DFT results

Q: What does HSE06 give for ordered PbSe₀.₅Te₀.₅(010) surface (space group C2/m) (11.1 Å slab)?
A: The E_vac − E_CBM is 4.14 eV.

Q: What does HSE06 give for a (010)-oriented surface of FeTa₂O₆ (ferrous tantalate) (space group C2/m) (5.6 Å slab)?
A: The E_vac − E_CBM is 2.23 eV.

Q: What does HSE06 give for ordered Hg₀.₅Zn₀.₅S₀.₅Se₀.₅(110) surface (space group P222₁) (8.1 Å slab)?
A: The E_vac − E_CBM is 4.05 eV.

Task: estimate the vdW-DF result for a slab model of the (100) surface of K₂MgGeSe₄ (~12 Å thick, indexed on the ordered crystal's axes, outermost Se replaced by Te).
Answer: E_vac − E_CBM 3.88 eV

Task: estimate the HISS result for K₂AuCoO₄(010) surface (space group Amm2) (4.4 Å slab).
Answer: E_vac − E_CBM 0.61 eV

Q: What does HISS give for the Sn_Si defect in a sheet of SiTe₂ (silicon ditelluride) (1 out of 8) (remark: doubtful)?
A: The E_vac − E_CBM is 3.69 eV.

Task: estimate the PBEsol result for Ba₂Zn₂PAsO(010) surface (space group Cm) (6.1 Å slab).
Answer: E_vac − E_CBM 3.05 eV

Q: What does PBEsol give for CsGaCl₃(010) surface (space group P-1) (6.6 Å slab)?
A: The E_vac − E_CBM is 1.99 eV.

Task: estimate the r²SCAN result for the (100) surface of NbSiC2 (space group Pmn21) (6.3 Å film).
Answer: E_vac − E_CBM 4.16 eV

Task: estimate the MS1 result for Pb₂CdSeTe₂(11-20) surface (space group P3m1) (8.7 Å slab).
Answer: E_vac − E_CBM 3.85 eV

Q: What does vdW-DF3-opt1 give for ordered Ga₀.₂Al₀.₈As₀.₂Sb₀.₈(100) surface (space group Imm2) (8.6 Å slab)?
A: The E_vac − E_CBM is 4.21 eV.

Task: estimate the HISS result for ordered Mg₀.₅Cd₀.₂₅Zn₀.₂₅O(010) surface (space group Cm) (8.3 Å slab).
Answer: E_vac − E_CBM 3.08 eV

Q: What does r²SCAN+rVV10 give for the (001) surface of BiCoO3 (space group Pnma) (10.6 Å film) (remark: doubtful: the cell isn't fully relaxed)?
A: The E_vac − E_CBM is 4.13 eV.

Task: estimate the HISS result for BaYNO(010) surface (space group Pca2₁) (8.4 Å slab).
Answer: E_vac − E_CBM 0.74 eV

Q: What does r²SCAN give for Y₄N₂STe₂(110) surface (space group C2/m) (11.1 Å slab)?
A: The E_vac − E_CBM is 3.11 eV.

Q: What does HSE06 give for LiAg₃Ru₂O₆(010) surface (space group C2/m) (4.4 Å slab)?
A: The E_vac − E_CBM is 5.29 eV.